DFT results

In2Bi2Te5 in P-3m1, Sn substituting for In, 1 in 8 by r²SCAN+D3(BJ) → lattice constant a 4.334 Å, lattice constant c 18.06 Å, mean distance from the doped site to its 3 nearest neighbours 2.909 Å, change in volume per atom 0.511 %
palmierite-type Ba3Nb2O8, Na replacing Nb, sublattice concentration 1/4 by r²SCAN → lattice constant a 5.990 Å, lattice constant c 22.05 Å, mean distance from the doped site to its 4 nearest neighbours 2.236 Å, change in volume per atom 0.782 %